compound  symmetry  system  functional  remark  result  expt.
orthorhombic FeGaO3  Pna21  (010)-oriented surface, terminated by O over half a plane of O and Fe, from the bulk band edges  HSE06  -  VBM depth below vacuum 8.15 eV  -
stannite-type CuZn2GaSe4  -  missing Cu atom (v_{Cu}), under the most favorable growth conditions for the defect  r²SCAN with HSE06 band edges  -  energy of defect formation with the Fermi level at the gap centre -0.07 eV  -
Cu2MgSiSe4  Pmn21  (010) surface, ending in 2 Se over 2 Cu, from the bulk band edges  r2SCAN  -  conduction band minimum below the vacuum level 3.70 eV  -
Y3Se4  C2/m  (001) surface, ending in Se over Y  r²SCAN+rVV10  -  outward relaxation of surface Se atoms relative to the slab center -0.03 Å  -
Al4 B2 Co1 O10  P21/c  (100)-oriented surface, terminated by half a plane of Co over O  r²SCAN+U  -  magnetization integrated within the sphere around each topmost Co atom 2.42 Bohr magnetons  -
wurtzite ZnSe  P63mc  N on Se's site  HSE06  -  charge-state transition level (0/−) referenced to the VBM 0.11 eV; charge-state transition level (0/−) under the CBM 2.35 eV  ZnSe (F-43m): defect level above the valence band 90 meV (for N, acceptor, approximate), defect level above the valence band 111 meV (for N, shallow acceptor)
Ta1 W7  P4/mmm  single barium impurity atom  r2SCAN  it replaces Ta  solution energy at the solubility limit 7.23 eV; ΔV 6.0 Å³ per solute atom  -
double perovskite LiBa2OsO6  -  -  r2SCAN  -  DOS at the Fermi level (SOC included) 0.35 per eV per atom  -
Pb3 Sn1 Te4  Pm-3m  (210)-oriented surface, terminated by PbSnTe2 over Pb2Te2, from the bulk band edges  HSE06  -  VBM depth below vacuum 4.09 eV  -
Ag1 F3 Mg1  R-3c  (01-12)-oriented surface, terminated by F over Mg, from the bulk band edges  HSE06  -  conduction band minimum below the vacuum level 3.23 eV  -
Ca1 Ge4 O9  C2  missing O atom (v_{O}), multiplicity 4, Wyckoff letter c, fractional position 0.22, 0.67, 0.4  HSE06  further charges may be stable  charge-state transition level (2+/0) referenced to the VBM 3.13 eV; charge-state transition level (2+/0) under the CBM 2.04 eV  -
Ba3Bi2(PO4)4  C2/c  O vacancy, site 8f at 0.07 0.32 0.4  DD-RSH-CAM  -  charge-state transition level (2+/0) referenced to the VBM 4.71 eV; charge-state transition level (2+/0) under the CBM 2.69 eV  -